Calculated properties

When Mg2CdHgSe4 [Pm] (+1.5% biaxial strain in the (100) plane, other dimensions held) is calculated with HSE06, the theoretical smallest direct gap is 1.708 eV.